First-principles data

formula  case  theory  remark  result
bare Mo(110) surface  reaction C2F3O* + H2 → C2HF3O + H* at a full inhibitor layer of CF3COOH (bound by CF3COOH → C2OF3* + O* + ½ H2; 3.9 per nm²), 1.54 nm² cell  RPBE//r2SCAN+rVV10  r2SCAN+rVV10 missed its lab check on layers' densities and losses; a lower path may exist  ETS relative to the separated reactants 0.57 eV; highest barrier measured from an on-path minimum 0.08 eV
bare W(110) surface  reaction [C4H9S]* + WOCl4 → Cl* + [C4H9S]WOCl3 at a full inhibitor layer of butanethiol (bound by BuSH → C4H9S* + ½ H2; 6.1 per nm²), less one molecule per cell,, 1.48 nm² cell  r2SCAN+rVV10  not checked against measurements; from a constrained structure, not a true saddle; the reference layer relaxed to a lower form; the top may be a constrained point on the way into the layer  ETS relative to the separated reactants -1.10 eV